| Compound | Symmetry | System | Functional | Remark | Result |
|---|---|---|---|---|---|
| Fe5GaP | P4/mmm | Ni at the Fe position (12-fold site), sublattice concentration 1/20 | PET-OMat-S (machine-learned potential) | - | energy of substitution -0.11 eV |
| In3GaAs4 | Amm2 | - | PET-OMat-S+D3(BJ) (machine-learned potential) | - | formation energy per atom -0.11 eV atom⁻¹ |
| InSnSb | P3m1 | - | HSE06 | - | electronic density of states near the Fermi level (within about 0.4 eV) 0.343 states/eV per atom |
| ZnInPO | Pmc21 | - | SCAN+rVV10 | - | electronic density of states near the Fermi level (within about 0.4 eV) 0.080 states/eV per atom |
| ZnSnPSb (010) | Cc | t_film = 12.7 Å | vdW-DF-C09 | doubtful: it includes the strain energy of another functional's geometry | surface energy γ 0.74 J/m2 |
| barium ferroniobate (Ba2FeNbO6) | Fm-3m | - | HSE06 | not the ground state | calculated width of the largest electronic gap close to EF 2.718 eV; calculated ε(lowest unoccupied) − ε(highest occupied) 2.718 eV; maximum site-projected spin moment 4.213 μB |
| AlB2-type ZrB2 | P6/mmm | (10-11) surface, 10.8 Å film | r²SCAN | - | surface energy γ 2.95 J/m2 |
| LaAuIn5 | P4/mmm | Pb at the In position (12-fold site), sublattice concentration 1/20 | PBEsol | doubtful | energy of substitution 0.13 eV |
| TaSi2 | P3112 | - | LDA | doubtful: the average over energy may be far from the value at the Fermi level itself, and can even change the other way | electronic density of states near the Fermi level (within about 0.4 eV) 0.303 states/eV per atom |
| V2MnBr6 | C2/m | neutral antisite Mn on the vanadium sublattice, relative to the pure elements, supercell of 27 atoms | HSE06 | not the ground state; doubtful: it includes the strain energy of another functional's geometry | formation energy E_f 0.74 eV |
| V4AuC2S | P-6m2 | - | r2SCAN+rVV10 | - | electronic density of states near the Fermi level (within about 0.4 eV) 0.627 states/eV per atom |
| KLiMnCl6 | P312 | (11-20) surface, 12.5 Å film | HSE06 | doubtful: the cell's symmetry or starting geometry may have kept it from a lower structure | electron affinity 7.09 eV |
| Bi2AsS (11-20) | R-3m | t_film = 4.0 Å | TM | - | electron work function 4.06 eV |
| MgCd4Hg3S8 | P3m1 | neutral Cd vacancy (site 4 of 4), 48-atom cell | PBEsol | doubtful: the moment doesn't fit the electron count, so bands are partly filled on this k-mesh | cell spin magnetic moment 0.928 μB; maximum site-projected spin moment 0.156 μB |
| EuRh2Ge2 (100) | I4/mmm | t_film = 4.1 Å | HSE06 | - | electron work function 4.18 eV |
| copper germanium selenide (Cu2GeSe3) | Cmc21 | - | PBEsol | without LO-TO splitting | highest Γ-point phonon frequency 271 cm-1 |
| AuAg2Sn | I-4m2 | - | r²SCAN | - | lattice parameter a 4.371 angstrom; length of lattice vector c 7.930 angstrom; mass density 11.65 g/cm³; mean nearest-neighbour (NN) spacing 2.951 angstrom; shortest interatomic distance 2.951 angstrom |
| Ba2CaIn2Sb4 | C2/m | - | LDA | doubtful | electronic density of states near the Fermi level (within about 0.4 eV) 0.255 states/eV per atom |
| Pd6Cu5Ge | Immm | neutral Cu vacancy (next to 8 Pd), 24-atom cell, from the pure elements | PBEsol | - | formation energy E_f 0.91 eV |
| SrMg6Ge2 | P4/mmm | As substituting for Ge, 1 in 8 | rVV10 | doubtful: it includes the strain energy of another functional's geometry | energy of substitution -0.60 eV |
| Ta3Nb5C4 | P3m1 | W at the Ta position (site 1 of 3), sublattice concentration 1/12 | PET-MAD-S 1.6 (machine-learned potential) | - | energy of substitution 0.96 eV |
| Cu2HgSiS3Se (010) | Cm | t_film = 11.6 Å | HSE06 | - | electron affinity 4.46 eV |
| Ti3ZnAl | Cmcm | - | PBEsol | - | formation energy per atom -0.26 eV atom⁻¹ |
| RuCo2Ni2RhAl6 | Pmm2 | - | HSE06 | - | calculated band-gap energy 0.00 eV |
| SrV2O6 | C2/m | (110) surface, 10.0 Å film | r²SCAN | doubtful: the cells may differ in a second way, such as a distortion that only some of them made, so their differences needn't come from the stated change | electron affinity 3.77 eV |
| Si7GeSn6 | Imm2 | neutral antisite Sn on the Si sublattice (site 5 of 7), 28-atom simulation cell | MS1 | - | calculated ε(lowest unoccupied) − ε(highest occupied) 0.099 eV |
| Au5Cu6Zn | Immm | - | PBEsol | - | mean atomic volume 14.0 Å³/atom |
| MgZnGe3O8 | Cm | neutral H interstitial, 26-atom cell | r²SCAN | - | maximum host-atom displacement 0.224 angstrom |
| Ca2AuO2Br (11-20) | R-3m | t_film = 7.5 Å | HSE06 | - | surface energy γ 0.66 J/m2 |
| ZrI2Cl | Amm2 | - | HISS | doubtful | calculated width of the largest electronic gap close to EF 1.308 eV |
| Ta5Mo2 | R-3m | - | HSE06 | - | formation energy per atom -0.14 eV atom⁻¹ |
| Cd2Zn3S2Se3 | Imm2 | neutral Zn self-interstitial, relative to the pure elements, supercell of 30 atoms | optPBE-vdW | doubtful: it includes the strain energy of another functional's geometry | formation energy E_f 2.45 eV |